Simulation summary

## cubic cadmium pyrotantalate (Fd-3m, No. 227), lithium-for-cadmium substitution (LiCd), 1 out of 8
PBE results
remark: doubtful: it includes the strain energy of another functional's geometry
ΔE_sub: 0.5 eV

## monoclinic WMoS2Te2 (Cm, No. 8)
r2SCAN+D3(BJ) results
me*: 0.54 m_0

## tetragonal Rb2TeBrCl5 (I4mm, No. 107)
LDA results
mh* (harmonic average over directions): 1.315 m_0
highest Γ-point phonon frequency of the simulation cell: 286.9 1/cm

## monoclinic Sc4YN5 (C2/m, No. 12)
PET-OMat-S (machine-learned potential) results
cell volume per atom: 12 Å^3/atom

## MnCo2Si, (110) film, about 8 Å thick, with iron in place of the outermost cobalt
r2SCAN results
total magnetic moment per atom: 1.6 Bohr magnetons per atom

## BPC2, (110) film, thickness ≈ 11 Å, indexed as {112} in the underlying tetragonal cell, In substituted for the outermost B
PBEsol+D3 results
remark: doubtful: the gap is so narrow that the bands may be crossed or inverted
computed energy gap: 0.1 eV

## HgS, (110) film, about 10 Å thick, with Se for the outermost S
HSE06@PBE results
computed energy gap: 1.2 eV

## orthorhombic strontium zirconium oxide(001) slab (Pnma, No. 62), film 5.8 angstroms in thickness
PBE results
E_vac − E_VBM: 4.9 eV

## rhombohedral InGaNAs (R3m, No. 160)
PBE results
lattice parameter a: 3.808 angstrom
unit-cell edge length c: 18.76 angstrom

## orthorhombic zirconium titanate(010) slab (P21212, No. 18), film 12.8 angstroms in thickness
PET-OMAD-S (machine-learned potential) results
surface energy σ: 1.2 J m-2

## tetragonal hafnium titanate (I-4m2, No. 119), niobium-for-hafnium substitution (NbHf), 1 out of 5
PBEsol results
computed maximum gap around the Fermi energy: 2.540 eV
computed E_LUMO − E_HOMO: 0.000 eV
measured: HfTiO4 (orthorhombic, Pbcn): optical gap 3.42 eV (film, annealed, indirect allowed transition, XPS Hf:Ti 0.38:0.62, optical absorption)

## TaNbP2 (C2)
PBEsol results
average bond length from P to its 6 closest atoms: 2.519 angstrom

## 1H-CaAlSi(11-20) slab, film 4.2 angstroms in thickness
MACE-MPA-0 (machine-learned potential) results
surface energy σ: 1.0 J m-2

## orthorhombic NaLiC2(100) slab (Imm2, No. 44), film 4.1 angstroms in thickness
PBEsol results
E_vac − E_VBM: 4.7 eV

## Cd3SSeTe (P3m1), neutral Ar interstitial, 24-atom cell, from the pure elements
PET-OMAD-S (machine-learned potential) results
E_f: 2.3 eV

## rhombohedral Cd2SSe(11-20) slab (R3m, No. 160), film 8.6 angstroms in thickness
WC results
remark: doubtful: it includes the strain energy of another functional's geometry
surface energy σ: 0.3 J m-2